First-principles data

monoclinic magnesium tungsten oxide (MgWO4) (C2/m) / r2SCAN+rVV10 / density: 6.02 g/cm3 / signed distance to the hull of all other phases (positive above): 43 meV atom⁻¹ / cohesive energy per atom: 6.25 eV per atom; vs measured: MgWO4 (P2/c): density = 6.89 g/cm³